compound, space group, case, theory, energy of formation [eV]
ordered InAs0.5Sb0.5, R3m, "neutral antisite indium on the arsenic sublattice (In(As)) (site 1 of 2), relative to the pure elements, supercell of 32 atoms", DFT (PBEsol), 1.6